Computed values

1. Ga3InPt2 (space group Pmc21): DFT-r2SCAN interband ε2 (3 eV) 14, interband ε2 (5 eV) 8.4
2. FeIr (space group Pm-3m): DFT-r2SCAN interband ε2 (3 eV) 27, interband ε2 (5 eV) 7.7
3. RhRu2Sc4Sn (space group R-3m): DFT-r2SCAN interband ε2 (3 eV) 12, interband ε2 (5 eV) 12
4. BMgPtRh2 (space group P4/mmm): DFT-r2SCAN interband ε2 (3 eV) 11, interband ε2 (5 eV) 4.9
5. BaPt2Cd4 (space group P42/mnm): DFT-r2SCAN interband ε2 (3 eV) 12, interband ε2 (5 eV) 4.0
6. CaRh4Sr (space group F-43m): DFT-r2SCAN interband ε2 (0.5 eV) 61, interband ε2 (0.75 eV) 49, interband ε2 (1 eV) 62, interband ε2 (1.25 eV) 51, interband ε2 (1.5 eV) 38, interband ε2 (2 eV) 18
7. Rb2NaMgF6 (space group Fm-3m): DFT-r2SCAN interband ε2 (3 eV) 0.00, interband ε2 (5 eV) 0.00
8. C2GeHf4In (space group P-6m2): DFT-r2SCAN interband ε2 (3 eV) 12, interband ε2 (5 eV) 9.0